With G0W0@r2SCAN, we obtain for rock-salt MgS (Fm-3m) (start: r²SCAN) a smallest direct quasiparticle gap from G0W0 on top of r2SCAN of 5.65 eV and a r2SCAN-based G0W0 direct–fundamental gap difference of 0.89 eV.